First-principles data

With PBE, we obtain for Fe6LuGe6 (P6/mmm) a formation energy from the elements of -0.28 eV/atom.